HSE06@PBE gives a freestanding sheet of SnSSe (+2.4% uniaxial strain along a shortest lattice vector, other dimensions held) (remark: doubtful) an electron affinity χ of 5.3 eV.

GGA-PBEsol predicts that Hf<sub>2</sub>Nb<sub>2</sub>CrN<sub>5</sub> [I4/mmm] (+2.4% biaxial strain in the (001) plane, other dimensions held) has a mean nearest-neighbour (NN) spacing of 2.128 angstrom, a min. N–1NN distance of 2.046 angstrom and a longest N bond length in the first coordination shell of 2.317 angstrom.

SevenNet-l3i5 (machine-learned potential) gives KLaSn2O6 [P4/mmm] a Hill-averaged shear modulus G<sub>H</sub> of 81.37 GPa, a Young's modulus (Voigt–Reuss–Hill average) of 206.0 GPa, a ν<sub>H</sub> of 0.266, a longitudinal wave velocity of the polycrystalline aggregate of 6.448 km s⁻¹, a transverse elastic wave velocity in the polycrystal of 3.641 km s⁻¹ and a Debye temperature (elastic) of 502.3 K.

GGA-PBE gives Sr<sub>2</sub>MnOsO<sub>6</sub> [P4/mmm] a total magnetic moment per atom of 0.3 Bohr magnetons per atom.